Q: What does rVV10 give for W₂VSe₄Te₂ (P3m1)?
A: The net moment is 0.1 μB/atom.

Task: estimate the GGA-PBEsol result for Cr₄VN₃ (P6₃/mmc).
Answer: net moment 0.5 μB/atom

Task: estimate the r2SCAN+D3(BJ) result for C₁₆H₂₄Br₄CuN₂ (C2).
Answer: net moment 0.0 μB/atom

Q: What does rMS-RPBEl give for Co3Ni (P4/mmm)?
A: The net moment is 1.5 μB/atom.